TbCo3B2 [P6/mmm] / DFT (r2SCAN) / DOS at EF 0.32 per eV per atom
La2Pt4In3Ge [P-4m2] / DFT (r2SCAN) / DOS at EF 0.55 per eV per atom
U2LiK3Se6 [C2/m, monoclinic] / r²SCAN+rVV10 / DOS at EF 0.20 per eV per atom
ZrMgSb [P4/nmm, tetragonal] / DFT (r2SCAN) / DOS at EF 0.24 per eV per atom
GaMg2LaN [Cmcm, orthorhombic] / DFT (r2SCAN) / DOS at EF 0.19 per eV per atom
GaFe2 [P6_3/mmc, hexagonal] / DFT (r2SCAN) / DOS at EF 0.63 per eV per atom
Al2Ga4Sr3 [P-6m2, hexagonal] / DFT (r2SCAN) / DOS at EF 0.42 per eV per atom
PtY8Sb3Te4 [R-3m, rhombohedral] / r²SCAN+rVV10 / DOS at EF 0.36 per eV per atom